First-principles data

HISS run on intermetallic Hf7NbRh2Zn2 (I4/mmm), far pair finished: D(E) averaged from about 0.4 eV below to about 0.4 eV above EF = 0.455 states/eV per atom
MACE-MPA-0 (machine-learned potential) run on intermetallic Ta2MnFe (P4/mmm) finished: min. optical phonon freq. at Γ (imag. as negative) = 97.44 cm⁻¹
MACE-MPA-0 (machine-learned potential) run on WMo2NbC4 (Imm2) finished: Debye temperature (elastic) = 589.3 K
HSE12 run on Sc3RuAl2 (P4/mmm), Fe substituting for Ru, 1 in 4 finished: D(E) averaged from about 0.4 eV below to about 0.4 eV above EF = 0.242 states/eV per atom
mBEEF run on RhPt5Pd4 (P4/mmm) finished: D(E) averaged from about 0.2 eV below to about 0.2 eV above EF = 1.725 states/eV per atom
HISS run on (11-20) intermetallic TiNbMo4Ru2 surface (R-3m), 6.6 Å film finished: D(E) averaged from about 0.2 eV below to about 0.2 eV above EF = 0.705 states/eV per atom
r²SCAN run on HfTi3Ge2Si6 (C2), neutral Si vacancy (next to 4 Ge, 1 Hf, 5 Si and 4 Ti), 36-atom cell finished: D(E) averaged from about 0.4 eV below to about 0.4 eV above EF = 0.402 states/eV per atom
r²SCAN+SOC run on Rh5Ge7 (I4mm), Si substituting for Ge (site 1 of 3), 1 in 21 (remark: doubtful: it includes the strain energy of another functional's geometry) finished: substitution energy E_sub = -0.22 eV
r²SCAN+rVV10 run on W2Mo2S3Te5 (P3m1) finished: a = 3.396 angstrom, cell length c = 27.09 angstrom
HSE06 run on (11-20) NiAs-type cobalt monoantimonide surface, 5.7 Å film finished: net magnetization = 0.70 μB/atom
r²SCAN run on TiRhCu2 (I4/mmm), (100) surface, 7.1 Å film finished: D(E) averaged from about 0.2 eV below to about 0.2 eV above EF = 0.609 states/eV per atom
PET-OMat-S (machine-learned potential) run on SrScSb (I4/mmm), Ti substituting for Sc, 1 in 10 finished: substitution energy E_sub = 0.74 eV
r²SCAN run on Mn2B (dimanganese boride) (I4/mcm), Co(Mn), 1 in 16 (remark: doubtful: it includes the strain energy of another functional's geometry) finished: substitution energy E_sub = -1.78 eV
BEEF-vdW run on intermetallic FeIr4Zn, (110) film, about 8 Å thick, with Os for the outermost Fe finished: theoretical band gap = 0.00 eV
HSE06 run on platinum nickel oxide PtNi3O6 (R3), Au(Ni) (site 3 of 3), 1 in 12 finished: theoretical largest eigenvalue gap in the neighborhood of the Fermi level = 1.671 eV, theoretical E_gap (HOMO-LUMO) = 1.671 eV, M_tot per cell = 1 μ_B, largest on-site spin moment = 1.735 μ_B
r²SCAN run on NbWIrO9 (P3), neutral H interstitial, 36-atom cell finished: D(E) averaged from about 0.4 eV below to about 0.4 eV above EF = 0.317 states/eV per atom
HSE06 run on K3In2Br5 (I4/mmm), neutral K vacancy (site 2 of 2), 30-atom cell finished: theoretical largest eigenvalue gap in the neighborhood of the Fermi level = 1.832 eV, theoretical E_gap (HOMO-LUMO) = 0.000 eV
HSE06 run on sodium cadmium germanide Na6CdGe2 (C2/m), Va(Ge) (q = 0), 36-atom cell finished: D(E) averaged from about 0.4 eV below to about 0.4 eV above EF = 0.211 states/eV per atom
r²SCAN run on Cu3SbSe4 (P-43m), As(Sb), 1 in 4 finished: D(E) averaged from about 0.4 eV below to about 0.4 eV above EF = 0.415 states/eV per atom
mBEEF run on Cs2TiF4Cl2 (C2/m) finished: theoretical band gap = 3.88 eV
r²SCAN run on (100) Cu2MnSiS4 surface (I-42m), 10.6 Å film finished: net magnetization = 0.62 μB/atom
r²SCAN run on KMnF3 (potassium manganese fluoride) (P2_1/m), (001) slab, 8.8 Å film (remark: not the ground state) finished: largest on-site spin moment = 4.624 μ_B
HISS+SOC run on (010) Cd4ZnS4Se surface (Imm2), 8.1 Å film finished: theoretical direct gap Eg,dir = 2.861 eV
HSE06 run on SrV2P4O14 (P-1), N(O) (site 5 of 7), 1 in 28 finished: theoretical E_gap (HOMO-LUMO) = 3.154 eV, M_tot per cell = 7 μ_B, largest on-site spin moment = 1.651 μ_B
r²SCAN run on cadmium mercury zinc sulfide CdHgZn2S4 (P-42m), Al(Zn), 1 in 8 finished: substitution energy E_sub = 0.20 eV
HSE06 run on K2NiF4-type Ba2ZrO4 finished: theoretical largest eigenvalue gap in the neighborhood of the Fermi level = 4.573 eV, theoretical E_gap (HOMO-LUMO) = 4.573 eV
SCAN run on LaLuO3 (P3m1), (11-20) surface, 7.5 Å film finished: IP = 4.33 eV
r²SCAN run on intermetallic Ba2MnPt3Sn4 (P-4m2), Va(Sn) (q = 0) (site 1 of 3), 30-atom cell finished: D(E) averaged from about 0.4 eV below to about 0.4 eV above EF = 0.557 states/eV per atom, near-EF spin polarization = 0.37 %, M_tot per cell = 11.71 μ_B, largest on-site spin moment = 4.182 μ_B
LDA run on CuInSn (R-3m), neutral Cu vacancy, 24-atom cell, from the pure elements (remark: doubtful: it includes the strain energy of another functional's geometry) finished: defect formation energy = 0.22 eV
HSE06 run on (11-20) Pb3Sn2S2Se3 surface (R3m), 8.4 Å film (remark: doubtful: the cells may differ in a second way, such as a distortion that only some of them made, so their differences needn't come from the stated change) finished: IP = 4.77 eV
r²SCAN+D3(BJ)+SOC run on La3ZnIn2 (P-3m1), (10-10) surface, 4.7 Å film finished: theoretical band gap = 0.00 eV
TASK run on intermetallic LaSc3Al8 (P3m1) finished: D(E) averaged from about 0.4 eV below to about 0.4 eV above EF = 0.478 states/eV per atom